Calculated properties

With HSE06 on r2SCAN geometries, we obtain for the metal with the most spin at an O vacancy (charge +1) in amorphous indium gallium zinc oxide with an atomic ratio of In:Ga:Zn = 1:1:4 (remark: not checked against measurements; a learned potential made the glass; the isotropic part lacks core polarization; such forms are almost never the stable ones; most sites may ionize in a larger cell) an isotropic ⁶⁷Zn hyperfine coupling (mean over 10 sites where that is Zn) of 302 MHz, an isotropic ⁶⁷Zn hyperfine coupling (lowest of 10 sites where that is Zn) of 231 MHz, an isotropic ⁶⁷Zn hyperfine coupling (highest of 10 sites where that is Zn) of 426 MHz and a scatter (1σ) of the isotropic ⁶⁷Zn hyperfine coupling (over 10 sites where that is Zn) of 67 MHz. With LAK on r2SCAN geometries, we obtain for a Zn atom (neighbours O at 1.93, 1.95 and 1.99 Å; nearest metal Zn at 2.89 Å; 1.74 Å from the defect) at an O vacancy with one H 3.2 Å away (charge 0; as H on metal; the missing O was bonded to 2 Ga and 1 Zn; the metals nearest to the vacant site are Ga at 1.6 Å, Zn at 1.7 Å, Zn at 2.6 Å, Ga at 3.1 Å and Ga at 3.2 Å) in a-GaZnO (Ga:Zn = 1:1) (remark: not checked against measurements; a learned potential made the glass; the isotropic part lacks core polarization; this form is never the stable one in HSE06) an isotropic ⁶⁷Zn hyperfine coupling of 106 MHz, a principal ⁶⁷Zn hyperfine value (smallest in size) of 95.0 MHz, a principal ⁶⁷Zn hyperfine value (middle in size) of 99.0 MHz and a principal ⁶⁷Zn hyperfine value (largest in size) of 125 MHz. With HSE06 on r2SCAN geometries, we obtain for a Zn atom (neighbours O at 1.91, 2.00 and 2.12 Å; H at 1.73 Å; nearest metal Ga at 3.24 Å; 1.73 Å from the defect) at an O vacancy holding one H (charge 0; as H on metal; the missing O was bonded to 2 Ga and 1 Zn; nearest metals Ga at 1.6 Å, Ga at 1.9 Å, Zn at 2.3 Å, Ga at 3.0 Å and Ga at 3.3 Å) in a-GaZnO (Ga:Zn = 5:1) (remark: not checked against measurements; a learned potential made the glass; the isotropic part lacks core polarization; this form is never the stable one in HSE06) an isotropic ⁶⁷Zn hyperfine coupling of 113 MHz, a principal ⁶⁷Zn hyperfine value (smallest in size) of 105 MHz, a principal ⁶⁷Zn hyperfine value (middle in size) of 107 MHz and a principal ⁶⁷Zn hyperfine value (largest in size) of 125 MHz. Calculations on a Zn atom (neighbours O at 1.95, 1.96, 2.05, 2.12 and 2.45 Å; nearest metal Zn at 2.87 Å; 5.66 Å from the defect) at an O vacancy holding one H (charge 0; as H on metal; the missing O was bonded to 3 In; nearest metals In at 2.1 Å, In at 2.2 Å, In at 2.8 Å, In at 3.5 Å and Zn at 3.6 Å) in a-InZnO (In:Zn = 1:5) with LAK on r2SCAN geometries (remark: not checked against measurements; a learned potential made the glass; it may ionize in a larger cell; the isotropic part lacks core polarization; this form is never the stable one in HSE06) yield an isotropic ⁶⁷Zn hyperfine coupling of 7.1 MHz, a principal ⁶⁷Zn hyperfine value (smallest in size) of 6.4 MHz, a principal ⁶⁷Zn hyperfine value (middle in size) of 6.6 MHz and a principal ⁶⁷Zn hyperfine value (largest in size) of 8.4 MHz. Calculations on a Zn atom (neighbours O at 1.82, 1.87 and 2.02 Å; nearest metal Ga at 2.86 Å; 2.08 Å from the defect) at an O vacancy with one H 2.4 Å away (charge 0; as H on metal; the missing O was bonded to 1 Ga and 3 Zn; the metals nearest to the vacant site are Ga at 1.7 Å, Zn at 2.1 Å, Zn at 2.1 Å, Zn at 2.5 Å and Ga at 3.2 Å) in a-GaZnO (Ga:Zn = 1:5) with LAK on r2SCAN geometries (remark: not checked against measurements; a learned potential made the glass; the isotropic part lacks core polarization; this form is never the stable one in HSE06) yield an isotropic ⁶⁷Zn hyperfine coupling of -16.4 MHz, a principal ⁶⁷Zn hyperfine value (smallest in size) of -10.1 MHz, a principal ⁶⁷Zn hyperfine value (middle in size) of -17.4 MHz and a principal ⁶⁷Zn hyperfine value (largest in size) of -21.7 MHz. With LAK on r2SCAN geometries, we obtain for a Zn atom (neighbours O at 1.96, 1.99 and 2.04 Å; nearest metal Zn at 2.79 Å; 5.29 Å from the defect) with the most spin in its sphere at an O vacancy holding one H (charge 0; as H on metal; the missing O was bonded to 4 Zn; nearest metals Zn at 1.9 Å, Zn at 2.1 Å, Zn at 2.1 Å, Zn at 2.7 Å and Zn at 3.3 Å) in a-InZnO (In:Zn = 1:3) (remark: not checked against measurements; a learned potential made the glass; the structure isn't a minimum in HSE06; it may ionize in a larger cell; the isotropic part lacks core polarization; this form is never the stable one in HSE06) an isotropic ⁶⁷Zn hyperfine coupling of 429 MHz, a principal ⁶⁷Zn hyperfine value (smallest in size) of 418 MHz, a principal ⁶⁷Zn hyperfine value (middle in size) of 418 MHz and a principal ⁶⁷Zn hyperfine value (largest in size) of 450 MHz. With r2SCAN, we obtain for a Zn atom (neighbours O at 1.87, 1.95, 1.98 and 1.99 Å; nearest metal Zn at 2.59 Å; 2.16 Å from the defect) at an O vacancy with one H 3.8 Å away (charge 0; as H on metal; the missing O was bonded to 2 In and 1 Zn; the metals nearest to the vacant site are Zn at 1.6 Å, Ga at 1.8 Å, Zn at 2.2 Å, Zn at 3.1 Å and In at 3.1 Å) in amorphous indium gallium zinc oxide with an atomic ratio of In:Ga:Zn = 2:1:2 (remark: not checked against measurements; a learned potential made the glass; the isotropic part lacks core polarization; this form is never the stable one in HSE06) an isotropic ⁶⁷Zn hyperfine coupling of -10.9 MHz, a principal ⁶⁷Zn hyperfine value (smallest in size) of -10.4 MHz, a principal ⁶⁷Zn hyperfine value (middle in size) of -10.6 MHz and a principal ⁶⁷Zn hyperfine value (largest in size) of -11.6 MHz.